Calculated properties

TiSe (Pnma, no. 62), (010) face, thickness t = 3.4 Å by SevenNet-l3i5 (machine-learned potential) => surface formation energy 0.57 J/m2